Simulation summary

crystal  space group  case  method  result
monoclinic Ba5Mg4In4  C2/m  (101) surface plane, 9.4 Å thick film  r²SCAN  mean distance to the nearest neighbour 3.130 Å; distance between the film's outermost nuclei 8.153 Å; shortest distance between two atoms 2.821 Å
Sr5Mg  -  (10-10)-cut slab, ~12 Å thick ({11-20} of the parent hexagonal lattice), outermost Sr replaced by Ba  GGA-PBEsol  mean distance to the nearest neighbour 3.833 Å; height between the outermost atoms 10.87 Å; distance from a replaced site to the nearest atom of the rest of the film 3.753 Å
tetragonal CaScAu4  P4/mmm  (110) surface plane, 10.1 Å thick film  r²SCAN  mean distance to the nearest neighbour 2.871 Å; distance between the film's outermost nuclei 8.337 Å; shortest distance between two atoms 2.824 Å
tetragonal SrIr2Si2  I4/mmm  (100) surface plane, 4.1 Å thick film  r²SCAN  mean distance to the nearest neighbour 2.480 Å; distance between the film's outermost nuclei 2.273 Å; shortest distance between two atoms 2.309 Å
double perovskite Ba2YMoO6  -  (110) surface plane, 5.9 Å thick film  r²SCAN  mean distance to the nearest neighbour 2.093 Å; distance between the film's outermost nuclei 4.977 Å; shortest distance between two atoms 1.776 Å
rhombohedral TaTe2 (tantalum(IV) telluride)  R3m  atomically thin sheet, 1L nanosheet  r2SCAN+D3(BJ)  mean distance to the nearest neighbour 2.797 Å; height between the outermost atoms 3.622 Å; lattice constant a 3.692 Å
Cr4Ru  -  (100)-cut slab, thickness ≈ 10 Å, indexed as {210} in the underlying cubic cell, Ta substituted for the outermost Cr  GGA-PBEsol  mean distance to the nearest neighbour 2.408 Å; height between the outermost atoms 8.970 Å; distance from a replaced site to the nearest atom of the rest of the film 2.525 Å
monoclinic Sn3GeSSe7  Cm  atomically thin sheet, 1L nanosheet  HSE06+D3  mean distance to the nearest neighbour 2.599 Å; height between the outermost atoms 3.281 Å; lattice constant a 3.738 Å; lattice constant b 12.91 Å